Within LDA against the same mixture relaxed again, Hf₅NiSn₃ (space group P6₃/mcm, #193) (compare: mixture) is found to have an E(compound) − E(competing-phase mixture) in DFT-LDA of 20 meV per atom. The (100) face of copper metagermanate (space group P2₁/c, #14) was studied in r2SCAN+U+rVV10, where its VBM depth below vacuum equals 7.26 eV. CaLaMgTaO₆ (space group Pc, #7) was studied in the study of doping limits (r2SCAN, against HSE06's band edges), where its upper limit of the Fermi level under n-type doping, measured down from the CBM equals 1.17 eV and its p-type doping limit relative to the valence band maximum equals 2.26 eV. Within r²SCAN, La₂SeF₄ (space group R3̄m, #166) is found to have a net magnetization of 0.00 μB/atom.